Calculated properties

orthorhombic Ga2GeO5 (space group Pnnm), temperature: 1000, phases: crystal | r²SCAN+rVV10 | volume of the crystal at 1000 K, by ab initio dynamics: 12.48 Å³ per atom
tetragonal GaTi8C4 (space group I4/m), temperature: 1000, phases: crystal | DFT-r2SCAN | volume of the crystal at 1000 K, by ab initio dynamics: 13.65 Å³ per atom